First-principles data

Task: estimate the r2SCAN with semicore states result for an O atom (bonded to 3 In and 1 Zn at 2.03 to 2.25 Å) in amorphous mixed oxide of indium, gallium and zinc in the atomic proportions 3:2:1 (defect-free, quenched sample 5) (remark: such values missed their lab check; a learned potential made the glass; the sign means little, as η is near 1).
Answer: quadrupole coupling C_Q of ¹⁷O -1.75 MHz

Q: What does RPBE give for an O vacancy near the interface of an amorphous SiO2 layer on a MoS2 monolayer (2.5 Å into the amorphous SiO2 from interface 1, total charge 0, reaction: Si-Si + NH3 → Si-NH2 + H-Si) (remark: one path at one site in one model; not checked against measurements)?
A: The forward barrier is 1.62 eV, the reverse barrier is 2.48 eV and the reaction energy (final less initial state) is -0.86 eV.

Q: What does DFT-PBEsol give for an SnS-type monolayer of SnSe (in a form that is relaxed from a start with the two planes slid opposite ways, and the metals close together between the chalcogens, on the polar form's lattice) (remark: not checked against measurements; it has no polar well)?
A: The energy relative to the polar form is 325.55 meV per 4-atom cell.

Q: What does optB86b-vdW on r2SCAN geometries give for Ta on Ti's site in Ti3SiC2 (P63/mmc) (the lowest of the inequivalent sites) (remark: not checked against measurements)?
A: The solution energy (against bulk Ta and bulk Ti) is 0.13 eV.

Q: What does ωB97M-V/C-PCM//B3LYP-D4 give for the aqueous oxidation of the Si-Ge bond of SiH2-Ge on an edge of a ten-atom cage cut from silicon and capped with H, as on a (100) face, with Si elsewhere (a cluster model of SiGe) by peracetic acid (3 further explicit waters, etchant at 1 mol/L, one-step oxidation) (remark: this method missed its lab check)?
A: The Gibbs energy of the reactant complex relative to the separated reactants (25 °C) is 33.9 kJ/mol and the Gibbs energy of the product complex relative to the separated reactants (25 °C) is -369.6 kJ/mol.

Q: What does harmonic transition-state theory on optB88-vdW//rev-vdW-DF2 give for the surface reaction HCOOH_ads → CHOH_ads + O_ads on Rh(111) with 3.0 × 10¹⁴ cm⁻² of preadsorbed PF3 (1.01 nm² cell) (remark: the same calculation in rev-vdW-DF2 missed its lab check on clean surfaces' barriers; the barrier may be too high, as the path starts above the reactants' lowest state; any barrier to entering the layer is left out)?
A: The log10 of the reaction probability per collision from the gas (300 °C, if the layer doesn't block it) is -6.0.

Task: estimate the DD-PBE0 on HSE06 geometries result for B on Si's site next to Se on Si's site in diamond cubic Si (Fd-3m) (charge 0, spin 1/2, about Cs symmetry, nucleus: Si with 4 Si at 2.36 to 2.37 Å, 8.09 Å from the atom with the most spin) (remark: probably depends on the cell's size).
Answer: net spin on the atom (in its Voronoi cell) 0.005 electrons

Task: estimate the hybrid DFT (HSE06) result for a F–Al defect pair (F_i–Al_Si) in 4H-SiC (4H polytype, charge -1, spin 1/2, on the hexagonal site of Si, about C1 symmetry, nucleus: Si with 1 F at 1.83 Å and 4 C at 1.90 to 1.93 Å, 1.9 Å from the atom with the most spin) (remark: this charge is never the stable one; the isotropic part lacks core polarization).
Answer: principal ²⁹Si hyperfine value (smallest in size) 19.9 MHz, principal ²⁹Si hyperfine value (middle in size) 20.8 MHz and principal ²⁹Si hyperfine value (largest in size) 22.8 MHz

Task: estimate the DFT (r2SCAN) result for a Zn atom (bonded to 4 O; to 5 O without the defect; 2.23 Å from the defect) at an O vacancy holding one H (charge -1; as H on metal; the missing O was bonded to 2 Ga and 2 Zn; nearest metals Zn at 1.6 Å, Ga at 1.8 Å, Ga at 2.1 Å, Zn at 2.2 Å and Ga at 3.2 Å) in amorphous Ga-Zn oxide (Ga:Zn = 5:1) (remark: such values missed their lab check; a learned potential made the glass; metals trap two of the electrons).
Answer: quadrupole coupling C_Q of ⁶⁷Zn -20.0 MHz and field-gradient asymmetry η 0.46

Task: estimate the HSE06-D3(BJ)//r2SCAN+rVV10 result for the ligand transfer F* + AlCl(CH3)2 → Cl* + AlF(CH3)2, which hands Cl to a top Sc atom (originally bonded to 5 F; already with 1 Cl in place of as many F) on ScF3(100) at its fivefold site (1.62 nm² cell) (remark: r2SCAN+rVV10 missed its lab check on barriers; a higher saddle may lie on the way; a lower path may exist; a more strongly bound state lies off this path; other bonds change too; the saddle covers only part of the step; the saddle may be that of another motion).
Answer: overall barrier (largest rise from any state to a later one, desorption included) 2.37 eV

Q: What does transition-state theory on r2SCAN+rVV10 give for the ligand transfer F* + BCl3 → Cl* + BFCl2, which hands Cl to a top Sn atom (originally bonded to 6 F; already with 2 Cl in place of as many F) on (001) surface of SnF4 (1.65 nm² cell) (remark: this method missed its lab check on barriers)?
A: The log10 of the rate of crossing the barrier in s⁻¹ (from the gas at 1 Torr, per free site, 150 °C) is -4.0, the log10 of the rate of crossing the barrier in s⁻¹ (from the gas at 1 Torr, per free site, 250 °C) is -3.2, the log10 of the rate of crossing the barrier in s⁻¹ (from the gas at 1 Torr, per free site, 350 °C) is -2.6, the log10 of the rate constant of crossing the barrier in s⁻¹ (from the adsorbed state, 150 °C) is 3.6, the log10 of the rate constant of crossing the barrier in s⁻¹ (from the adsorbed state, 250 °C) is 5.0 and the log10 of the rate constant of crossing the barrier in s⁻¹ (from the adsorbed state, 350 °C) is 5.9.

Q: What does HISS give for an O vacancy near the interface of nitrided SiO2 on the polar faces of 4H-SiC (5.6 Å into the amorphous SiO2 from interface 1, the Si face, (0001), of 4H-SiC against nitrided SiO2, total charge 0, reaction: Si-Si + HF → Si-F + H-Si) (remark: one path at one site in one model; an end point may not be fully relaxed; may include a change elsewhere in the stack; more than one step, with one saddle converged; not checked against measurements)?
A: The energy of the transition state relative to the neutral site alone and HF in the gas is 1.42 eV.

Task: estimate the r2SCAN+rVV10//rev-vdW-DF2 result for OH adsorbed on an Ir(111) slab already carrying 2.5 Me-amd per nm² (1.61 nm² cell, Me-amd: N,N'-dimethylacetamidinate) (remark: the same calculation in rev-vdW-DF2 missed its lab check on clean surfaces).
Answer: formation energy (against H2O(g) and H2(g)) 0.11 eV

Q: What does r2SCAN on HSE06 geometries give for a H–Mg defect pair (H_i–Mg_Al) in w-AlN (charge -1, spin 1/2, about Cs symmetry, nucleus: N with 4 Al at 1.87 to 1.92 Å and 1 H at 2.14 Å, 2.14 Å from the atom with the most spin) (remark: this charge is never the stable one)?
A: The quadrupole coupling eQVzz/h of ¹⁴N is -0.13 MHz and the net spin on the atom (in its Voronoi cell) is 0.051 electrons.

Q: What does DFT (r2SCAN) give for interstitial Co in ZrC (Fm-3m) (remark: not checked against measurements)?
A: The solution energy (against bulk Co) is 5.06 eV.

Task: estimate the r2SCAN ΔSCF result for an O atom (of a hydroxyl; neighbours Ga at 1.90 Å (which has 4 O), Ga at 1.94 Å (4 O); H at 0.979 Å; 0.98 Å from the defect) at interstitial H (charge +1; as a hydroxyl; nearest metals Ga at 2.4 Å, Ga at 2.4 Å, Ga at 3.0 Å, Ga at 3.1 Å and In at 3.4 Å) in In-Ga-O in the amorphous phase (In:Ga at. ratio 1:2) (remark: a learned potential made the glass; without the cell's charged background, about 0.2 eV higher per unit of positive charge).
Answer: core-level O 1s binding-energy shift (relative to its element's mean in the defect-free film) 2.40 eV